PET-OMat-S (machine-learned potential) run on SiC (space group P6₃/mmc, No. 194) finished: ΔE (vs. P3m1 phase) = 787.2 meV per atom